First-principles data

Ca2La3Ge5 in P21/c was studied in r2SCAN meta-GGA, where its density equals 5.41 g/cm³, its energy above competing phases equals 29 meV/atom and its states at Fermi level equals 0.24 per eV per atom.
B$_2$O$_5$Si in #40 was studied in r2SCAN+rVV10, where its density equals 1.96 g/cm³, its energy above competing phases equals 65 meV/atom and its cohesive energy equals 6.65 eV/atom.
CRu$_4$ in #166 (spin-paired calculation) was studied in r2SCAN meta-GGA, where its density equals 11.46 g/cm³, its cohesive energy equals 6.44 eV/atom and its states at Fermi level equals 0.64 per eV per atom.
chalcopyrite silver aluminum selenide in #122 was studied in r2SCAN+rVV10, where its density equals 5.01 g/cm³ and its cohesive energy equals 3.79 eV/atom. In experiments on it, the density is 5.07 g/cm³ (chalcopyrite, X-ray).